Simulation summary

[DFT (r2SCAN)] Pd-Pt-Ag compound Pd₉Pt₂Ag [P4/mmm]: absolute local spin moment on Pd including SOC = 0.22 Bohr magnetons, absolute local spin moment on Pt including SOC = 0.21 Bohr magnetons, total spin mag. moment incl. SO coupling = 2.28 μB per formula unit
[r²SCAN + spin-orbit coupling] Co-Ga compound Co₇Ga [Fm3̄m]: magnetic polarization J (spin only) = 1.54 T
[DFT (r2SCAN)] Ti-Au-Zn compound Ti₄AuZn₅ [C2/m]: electronic DOS at the Fermi energy = 0.59 per eV per atom
[hybrid DFT (HSE06)] Ba3Fe2WO9 [P-3m1]: calculated band gap = 3.70 eV